Calculated properties

* Ba3Au2Zn2As4 (space group P-3m1, #164): r2SCAN computed E_gap (HOMO-LUMO) 0.000 eV
* SrRhNiGa2 (space group I-4m2, #119), Sr(Rh)[0], 25 atoms per supercell, pure elements as reference: SOGGA (remark: doubtful: it includes the strain energy of another functional's geometry) E_f 3.22 eV